When a surface Ru atom (bonded to 9 Ru, and to N of the adsorbate; 0.1 Å above the adsorbate-free surface's top heavy atom; one of 3 alike) beside intact adsorbed SiH(NMe2)3 on bare (0001)-oriented ruthenium surface (coverage 0.99 per nm²) is calculated with RPBE ΔSCF on r2SCAN+rVV10 geometries (remark: its lab check passed, but had no case like this; at best metastable, as a reacted form is lower), the Ru 3d5/2 binding energy (referenced to the Fermi level, calibrated to one measured line) is 279.82 eV and the XPS chemical shift of Ru 3d5/2 from the substrate component is -0.17 eV.